- chalcopyrite CuAlSe2 in I-42d, Pd substituting for Cu, 1 in 16: RS-DDH net spin magnetic moment per cell 1 Bohr magnetons, maximum atom-resolved spin moment 0.577 Bohr magnetons
- KBaSb (potassium barium antimonide) in P31m, neutral barium vacancy defect (VBa), supercell of 27 atoms: DD-r2SCANH (remark: doubtful) net spin magnetic moment per cell 2 Bohr magnetons
- silica in Ibam, copper-for-silicon substitution (CuSi) (site 1 of 2), 1 in every 12 substituted: r2SCAN+D3(BJ)-ATM net spin magnetic moment per cell 3 Bohr magnetons, maximum atom-resolved spin moment 1.146 Bohr magnetons
- Cu3NbS2Te2 in Cmm2, neutral niobium interstitial (Nb_i), supercell of 32 atoms: Hartree-Fock net spin magnetic moment per cell 1 Bohr magnetons, maximum atom-resolved spin moment 1.621 Bohr magnetons